formula	space group	case	method	electronic density of states near the Fermi level (within about 0.2 eV) [states/eV per atom]	⟨vF⟩ [10⁵ m/s]	E_strain [meV/atom]	mean biaxial stress (tension positive) [GPa]
InRhIrTi	I-4m2	+1% biaxial strain in the (001) plane, other dimensions held	r2SCAN meta-GGA	0.292	6.299	4.320	4.370